{"formula": "monoclinic NiCoSi2 (001) surface", "sg": "P2_1", "case": "13.3-Å-thick slab", "xc": "DFT (PBEsol)", "surface energy [J/m²]": 1.5}
{"formula": "monoclinic Si3GeO8", "sg": "C2", "case": "neutral Si monovacancy (site 2 of 2), 48-atom supercell, elemental reference states", "xc": "DFT (PBEsol)", "formation energy [eV]": 16.3}